First-principles data

r²SCAN+rVV10 run on rock-salt MgO(100) covered by rock-salt HoAs(100) (remark: this method failed a lab check: work of separation) finished: work of separation = 0.783 J/m²
r²SCAN+rVV10 run on tetragonal BaO₂(001) covered by zinc-blende ZnTe(100) finished: work of separation = 0.436 J/m², shortest distance across = 2.11 Å, interface dipole = 1.53 eV